DFT results

| crystal | system | method | remark | result |
|---|---|---|---|---|
| step Al(CH3CH(CH2)CH3)Cl2* → AlCl2* + CH3CH(CH2)CH3* on the Al/Ir-terminated IrAl(110) surface | - | rev-vdW-DF2 | this method puts whole depositions too far uphill | ΔE of reaction with adsorbates at infinite separation -0.21 eV |
| the reaction Mo(NH2)Br2* → MoBr2* + NH2* on Mo/N-terminated β-Mo2N(001) | - | optB88-vdW//rev-vdW-DF2 | this method puts whole depositions too far uphill | ΔE of reaction with adsorbates at infinite separation 0.03 eV |
| clean W(110) | reaction Ru(dmbd)(CO)3 → Ru(dmbd)(CO)2* + CO* (Ru(dmbd)(CO)3 = tricarbonyl(2,3-dimethylbutadiene)ruthenium), 1.13 nm² supercell | RPBE//r²SCAN+rVV10 | not checked against measurements | ΔEr for forming the adsorbed products from the non-interacting reactants -2.31 eV |
| TaCl* → Ta* + Cl* on Si-terminated TaSi2(10-12) | - | RPBE//rev-vdW-DF2 | this method puts whole depositions too far uphill | ΔE of reaction with adsorbates at infinite separation 1.46 eV |
| Si(100)-(2×1):H with one H on each dimer atom | etch step (*Si)2SiF2 + F2(g) → (*Si)SiF3 + *SiF (F2 breaking the Si-Si back bond; once the site has reacted with 1 HF), 1.18 nm² surface cell | ωB97M-V//r²SCAN+rVV10 | not checked against measurements | energy change from the separated reactants to the product -8.01 eV |
| the reaction cyclo[CH(SiCl)CHCHCHCH]* → cyclo[CH(Si)CHCHCHCH]* + Cl* on Si/Ti-terminated C54-TiSi2(131) (axes a < b < c) | - | RPBE//rev-vdW-DF2 | not checked against measurements | ΔE of reaction with adsorbates at infinite separation -1.33 eV |
| CH3CHO* → CH3CO* + H* on Mo(110) | - | r²SCAN+rVV10//rev-vdW-DF2 | not checked against measurements | ΔE of reaction with adsorbates at infinite separation -0.60 eV |
| surface reaction Co(CH3CH(CH2)NC(CH3)NCH(CH3)CH3)_ads → Co_ads + CH3CH(CH2)NC(CH3)NCH(CH3)CH3_ads on Co(0001) | - | rev-vdW-DF2 | this method puts whole depositions too far uphill | ΔE of reaction with adsorbates at infinite separation 0.03 eV |
| the reaction CH2CC* → CHCC* + H* on Ni/Si-terminated NiSi(111) | - | r²SCAN+rVV10//rev-vdW-DF2 | not checked against measurements | ΔE of reaction with adsorbates at infinite separation -0.46 eV |
| Ta(CH3O)3(NH3)* → Ta(CH3O)3* + NH3* on TaN(10-11) (ε phase, N-term.) | - | rev-vdW-DF2 | this method puts whole depositions too far uphill | ΔE of reaction with adsorbates at infinite separation -0.73 eV |
| amorphous SiO2 with 4.1×10¹⁴ OH/cm² | reaction OH* + triazole → C2H2N3* + H2O (triazole = 1,2,4-triazole), 1.45 nm² supercell | rev-vdW-DF2//r²SCAN+rVV10 | not checked against measurements; one patch of a glass that a learned potential made; the slab has a lower form | ΔEr for forming the adsorbed products from the non-interacting reactants -0.25 eV; reaction energy to the fully separated products, referenced to the separated reactants 0.46 eV; reaction energy between isolated reactants and isolated products, surface annealed 0.26 eV; byproduct desorption energy, E_des 0.71 eV |
| surface dissociation step Si2Cl6* + * → SiCl2SiCl3* + Cl* on Co/Si-terminated CoSi(100) | - | optB88-vdW//rev-vdW-DF2 | not checked against measurements; an adsorbate has partly split | ΔE of reaction with adsorbates at infinite separation -0.71 eV |
| reaction Ti(CH3CH(CH3)O)(NH3)* → Ti(CH3CH(CH3)O)* + NH3* on N/Ti-terminated TiN(100) | - | RPBE//rev-vdW-DF2 | this method puts whole depositions too far uphill | ΔE of reaction with adsorbates at infinite separation 0.37 eV |
| H-covered Si(001)-2×1 | reaction C (second layer) + Si (top layer) → C (top layer) + Si (second layer) (direct exchange between the top two layers; the two bonded atoms swap places directly, with no adatom or vacancy to help), 2.36 nm² surface cell | rev-vdW-DF2//r²SCAN+rVV10 | not checked against measurements | reaction energy ΔE -0.38 eV |
| Ge(001) 2×1 surface without co-adsorbates | reaction SiH2* → SiH* + H* (decomposition of an adsorbed fragment; the group's H moves to a surface Ge atom that is two bonds from its site) bridging the two atoms of one dimer (Ge and Sn), 2.56 nm² surface cell | RPBE//r²SCAN+rVV10 | not checked against measurements; the surface rearranged as it relaxed | reaction energy ΔE 0.53 eV |
| hydrogenated amorphous silicon carbonitride (SiCN:H) with 21% H (modelled as Si46N32C26H28) | reaction Si-H + NH3 → Si-NH2 + H2 of one molecule with one Si-H bond, at one 1.48 Å bond picked as typical, with the attacked Si bonded to 1 H, 1 N and 2 C, and the leaving H to 1 Si | r²SCAN+rVV10 | this method missed its lab check on reaction energies; the glass is a bond-switching model; this glass's gap and easiest reactions may be those of defects | ΔE_rxn (vs. free molecule + empty glass, by-product removed to the gas phase, negative = favourable) 0.01 eV |
| the reaction RuO(PhEt)* → Ru(PhEt)* + O* on Ru(10-11) | PhEt: ethylbenzene | r²SCAN+rVV10//rev-vdW-DF2 | this method puts whole depositions too far uphill | ΔE of reaction with adsorbates at infinite separation -0.09 eV |
| bare rutile-phase TiO2(110) slab | etch step *Ti + *OH + HCl(g) → *Ti-Cl + H2O(g) (HCl turning OH into H2O; once the site has reacted with 1 HCl), 1.15 nm² surface cell | ωB97M-V//r²SCAN+rVV10 | not checked against measurements; sensitive to the slab's thickness | energy of the separated products relative to the separated reactants 0.89 eV; energy of reaction at the most favorable site found, from isolated reactants to desorbed products 0.26 eV; reaction energy with products still adsorbed, relative to the separated reactants -1.06 eV |
| reaction Al(N(CH3)2)(Cp)* → Al(Cp)* + N(CH3)2* on Al-terminated RuAl(100) | - | rev-vdW-DF2 | this method puts whole depositions too far uphill | ΔE of reaction with adsorbates at infinite separation 0.85 eV |
| clean Ir(111) | reaction MoOCl4 → MoOCl3* + Cl*, 1.02 nm² supercell | r²SCAN+rVV10 | not checked against measurements; other bonds change too | ΔEr for forming the adsorbed products from the non-interacting reactants -3.64 eV |
| reaction SiH3* → SiH2* + H* on Si-terminated ZrSi2(021) (axes c < a < b) | - | rev-vdW-DF2 | not checked against measurements | ΔE of reaction with adsorbates at infinite separation -0.27 eV |
| clean Cu(111) | reaction AlMe3 → C3H8Al* + H* (by C-H scission; AlMe3 = trimethylaluminium) at a full inhibitor layer of butanethiol (bound by BuSH → C4H9S* + ½ H2; 6.1 per nm²), less one molecule per cell,, 1.48 nm² supercell | r²SCAN+rVV10 | not checked against measurements | ΔEr for forming the adsorbed products from the non-interacting reactants -0.46 eV |
| dissociation of Al(N(CH3)2)(CH3)* into Al(CH3)* and N(CH3)2* on Al-terminated Al3Ta(110) | - | optB88-vdW//rev-vdW-DF2 | this method puts whole depositions too far uphill | ΔE of reaction with adsorbates at infinite separation 0.56 eV |
| reaction Cu(cod)* → Cu(cyclo[CH2CH2CHCHCH2CHCHCH])* + H* on Al-terminated θ-CuAl2(001) | cod: 1,5-cyclooctadiene | r²SCAN+rVV10//rev-vdW-DF2 | this method puts whole depositions too far uphill | ΔE of reaction with adsorbates at infinite separation 0.26 eV |